First-principles data

formula  symmetry  method  remark  ScAsTe–LaAsTe mixing energy (Pnma endmembers as reference) [meV atom⁻¹]
Sc3LaAs4Te4  Pm, no. 6  vdW-DF3-opt2  doubtful: it includes the strain energy of another functional's geometry  25.82